First-principles data

Al4Se3S (P3m1), lattice parameters set to Ga4Se3S values; PBE+D3(BJ); average nearest-neighbor distance: 2.427 Å; mean bond length between the Al site and its 4 nearest neighbours: 2.459 Å
ZrPtSi4 (Amm2); GGA-PBEsol; V/N: 15.2 Å3/atom
CsKCdSe2 (P-4m2), on the lattice of CsKMgSe2; GGA-PBEsol; incompressibility: 29 GPa
InP (indium phosphide); GGA-PBEsol (remark: doubtful); ε(0): 15.1 [expt.: static permittivity 12.6 (cubic)]
HfSSe, 2D sheet; PW91; theoretical minimum vertical band gap: 1.609 eV
Ru2N (I41/amd); rev-vdW-DF2 (remark: doubtful: it includes the strain energy of another functional's geometry); E_form: 0.40 eV/atom
SnSi7 (P-43m), (001) plane strained biaxially by +1%, remaining dimensions unchanged; HSE; theoretical band gap: 0.76 eV
LiH2N (I-4), at 2 GPa; HSE06@PBE; theoretical minimum vertical band gap: 5.288 eV